Computed values

freestanding (110)-oriented rutile TiO2 (P42/mnm) film 6 cation layers thick, 2×1 cell, bare, doped with 2 Ga for Ti and 1 O vacancy per 38 Å² cell, dopants in the middle layers by r²SCAN+rVV10 (remark: not checked against measurements) -> average effective coordination number of Ga 4.8, average nearest-neighbor bond length of Ga 1.897 Å, mean net atomic charge of Ga from Bader analysis 1.96 e, min. Ga–Ga pair distance 2.65 Å, shortest Ga–vacancy distance d(Ga–V_O) 2.19 Å, average bond vector change in regions remote from the dopants 0.02 Å